compound  symmetry  case  method  remark  result
ZrIn  P4/mmm, #123  -  PET-MAD scaled to r2SCAN, in a cluster expansion on structures that the potential relaxed and DFT didn't  -  disordering temperature by a learned potential's cluster expansion, scaled to DFT 3722 K; share of antisites at 1000 K by a learned potential's cluster expansion, scaled to DFT 0.0 %; ordering energy by a learned potential's cluster expansion, scaled to DFT 203 meV per atom
NaCa3N  P63/mmc  pair: Ca Na  PET-MAD scaled to r2SCAN+rVV10, in a cluster expansion on structures that the potential relaxed and DFT didn't  or higher  disordering temperature by a learned potential's cluster expansion, scaled to DFT 4000 K; temperature of full disorder by a learned potential's cluster expansion, scaled to DFT 4000 K
NiPtCuAl  P4/nmm, #129  pair: Ni Pt  PET-OMATPES scaled to r2SCAN, in a cluster expansion on structures that the potential relaxed and DFT didn't  -  disordering temperature by a learned potential's cluster expansion, scaled to DFT 960 K; temperature of full disorder by a learned potential's cluster expansion, scaled to DFT 1030 K; share of antisites at 1000 K by a learned potential's cluster expansion, scaled to DFT 34.8 %; ordering energy by a learned potential's cluster expansion, scaled to DFT 29 meV per atom
Th2SnPo  R-3m  pair: Po Sn  PET-MAD scaled to r2SCAN, in a cluster expansion on structures that the potential relaxed and DFT didn't  -  disordering temperature by a learned potential's cluster expansion, scaled to DFT 500 K; temperature of full disorder by a learned potential's cluster expansion, scaled to DFT 510 K; share of antisites at 1000 K by a learned potential's cluster expansion, scaled to DFT 50 %; ordering energy by a learned potential's cluster expansion, scaled to DFT 24 meV per atom
BeB2C2  Pmmn, #59  pair: B C  PET-MAD scaled to r2SCAN, in a cluster expansion on structures that the potential relaxed and DFT didn't  or higher  disordering temperature by a learned potential's cluster expansion, scaled to DFT 4000 K; temperature of full disorder by a learned potential's cluster expansion, scaled to DFT 4000 K
MgCuGe  P4/nmm, #129  pair: Cu Ge  PET-MAD scaled to r2SCAN+rVV10, in a cluster expansion on structures that the potential relaxed and DFT didn't  or higher  disordering temperature by a learned potential's cluster expansion, scaled to DFT 4000 K; temperature of full disorder by a learned potential's cluster expansion, scaled to DFT 4000 K